First-principles data

substitutional Sb on the Si site 0.5 Å below the Si/Ti-terminated C54-TiSi2(131) surface, a < b < c setting by RPBE on rescaled rev-vdW-DF2 geometries (remark: the same calculation in rev-vdW-DF2 missed its lab check on pure metals) -> substitution energy of Sb for Si (Sb referenced to gas-phase SbH3 minus 3/2 H2, Si to solid Si) -0.86 eV, impurity segregation energy, E(this site) − E(same site type 4.6 Å deep) -0.98 eV